Task: estimate the PBE+D3(BJ) result for vanadium tungsten selenide (VWSe₄) [P6̄m2, No. 187] (same cell size and shape as TaWSe₄).
Answer: D(E) averaged from about 0.2 eV below to about 0.2 eV above E_F 0.223 states/eV per atom, degree of spin polarisation around E_F -41.54 % and largest on-site spin moment 0.899 Bohr magnetons

Q: What does LAK give for niobium molybdenum nitride (NbMoN₂) [P6̄m2, No. 187] (same cell size and shape as WMoN₂)?
A: The D(E) averaged from about 0.2 eV below to about 0.2 eV above E_F is 0.389 states/eV per atom.

Task: estimate the GGA-PBEsol result for Sc₂BN₃ [P3̄m1, No. 164].
Answer: D(E) averaged from about 0.2 eV below to about 0.2 eV above E_F 0.015 states/eV per atom

Task: estimate the r²SCAN result for tin silicide (SnSi₂) [Fm3̄m, No. 225].
Answer: D(E) averaged from about 0.2 eV below to about 0.2 eV above E_F 0.543 states/eV per atom, avg. Fermi velocity v_F 11.67 10⁵ m/s and total-energy difference E − E_P3̄m1 685.0 meV/atom